Formula  Symmetry  System  Method  Remark  Result
Au6Sn5  C2/c  -  r2SCAN meta-GGA  -  mass density 11.82 g/cm^3; ΔE vs. competing phases 63 meV atom⁻¹; atomisation energy per atom 3.40 eV atom⁻¹; total density of states (TDOS) at E<sub>F</sub> 0.34 per eV per atom
NiCoO<sub>2</sub>  R-3m  -  r2SCAN meta-GGA  -  mass density 6.73 g/cm^3; ΔE vs. competing phases 63 meV atom⁻¹; atomisation energy per atom 4.89 eV atom⁻¹
Ca<sub>15</sub>GeSi<sub>16</sub>N<sub>32</sub>  P1  -  derived from HSE06, and from the study of self-trapping (r2SCAN+rVV10, with the carrier's self-interaction removed), with any spin-orbit correction  -  computed conduction band minimum relative to the small hole polaron level, with any spin-orbit correction to E<sub>g</sub> 2.31 eV
Ag$_2$GdIr$_2$LiO$_{24}$S$_6$  Cc  (011) surface plane  r2SCAN meta-GGA  perhaps lowered by a distortion  surface energy σ 0.65 J m⁻²